| Crystal | Symmetry | Method | Bulk modulus [GPa] |
|---|---|---|---|
| chalcopyrite BeSnAs₂ | I4̄2d | r2SCAN+rVV10 | 70 |
| ZnMnTe₂ | P4̄m2 | r2SCAN+rVV10 | 47 |
| Y₃AlS₆ | Pnnm | DFT (r2SCAN) | 90 |
| La6Ge2AsTe3 | C2/m | r2SCAN+rVV10 | 61 |